Computed values

bare W(110), MoCl5 adsorbed on a full inhibitor layer of (3-aminopropyl)triethoxysilane (bound by APTES → SiC7H18NO2* + C2H5O*; 1.3 per nm²), less one molecule per cell,, 1.48 nm² cell by transition-state theory on optB88-vdW//r2SCAN+rVV10 (remark: not checked against measurements; its electronic state is in doubt; with estimated vibrations) => Arrhenius parameter Ea of molecular desorption at 400 °C 6.43 eV, common logarithm of k_des in s⁻¹ for the molecularly adsorbed species leaving intact at 250 °C -43.3, common logarithm of k_des in s⁻¹ for the molecularly adsorbed species leaving intact at 400 °C -29.4, common logarithm of k_des in s⁻¹ for the molecularly adsorbed species leaving intact at 550 °C -20.7
bare Ru(0001), reaction Ru(tmm)(CO)3 → Ru(tmm)(CO)2* + CO* (Ru(tmm)(CO)3 = tricarbonyl(trimethylenemethane)ruthenium) at a full inhibitor layer of 1-hexene (bound by BuCHCH2 → C6H11* + ½ H2; 4.4 per nm²), 1.57 nm² cell by optB88-vdW//r2SCAN+rVV10 (remark: not checked against measurements; an unconfirmed saddle; the inhibitors move aside, over an unknown barrier; the top may be a constrained point on the way into the layer) => saddle-point energy relative to the isolated reactants 0.26 eV, activation barrier relative to the adsorbed state 0.99 eV, transition-state energy difference between the inhibited and uninhibited surfaces (inhibited − uninhibited, each at its best site) 3.41 eV